{"formula": "GaAl3P4", "sg": "P-43m", "case": "interstitial Pt, an ordered alloy, in the growth that favours it most, with chemical potentials relative to the elements of -1.29 eV for Pt", "xc": "r2SCAN with HSE06 band edges", "remark": "a lower state may be missing; not checked against measurements", "formation energy at the VBM for charge state +2 [eV]": 2.08, "formation energy at the VBM for charge state +1 [eV]": 2.20, "formation energy at the VBM for charge state 0 [eV]": 2.78, "defect formation energy at mid-gap [eV]": 2.78}